Simulation summary

Formula & Symmetry & System & Method & Remark & Highest-frequency Γ mode without LO–TO splitting [cm⁻¹] \\
\hline
InRhHf4 & P4/mmm, no. 123 & (001) in-plane biaxial strain of -1.2% & PBEsol & without LO-TO splitting & 168 \\
SrCaO2 & I41/amd & +3% uniaxial strain along [110], other dimensions held & r2SCAN+D3(BJ)-ATM & without LO-TO splitting & 360 \\
ZnCu2I4 & I-42m, no. 121 & - & GFN1-xTB (tight binding) & without LO-TO splitting & 188 \\
In2GaAl2Sb5 & I-4m2 & - & SevenNet-l3i5 (machine-learned potential) & without LO-TO splitting & 273 \\